HF on the Ru(0001) surface covered by one monolayer of H occupying fcc threefold hollows, associative (non-dissociative) adsorption at 0.99 nm⁻² by r²SCAN+rVV10 -> net Bader charge on the adsorbate -0.04 e, work function change on adsorption 0.65 eV